First-principles data

C (Fd-3m), Al on C's site at the coherent twin boundary on (111), charge 0, with its carrier, as in a heavily doped crystal
functional: DFT-r2SCAN
net atomic charge of Al from Bader analysis, site nearest the fault plane: 2.41 e
d_NN(Al), site closest to fault plane: 1.773 angstrom
QTAIM charge of Al at a site remote from the fault: 2.42 e
shortest interatomic distance to Al at a site far from the fault: 1.772 angstrom
relaxation volume far from the fault: 10.2 Å3

clean α-Al2O3(0001) slab, surface Al atom (bonded to 3 O, and to Cl of the adsorbate; 0.4 Å above the adsorbate-free surface's top heavy atom) beside reacted WOCl4 (split into Cl2OW (on Al and O) and 2 × Cl (on Al)), adsorbate coverage of 0.73 per nm²
functional: r2SCAN on r2SCAN+rVV10 geometries
remark: other products may be lower
ground-state partial charge on Al from Bader analysis: 2.46 e
Bader charge on Al in the core-hole state, including the charge of the hole: 2.89 e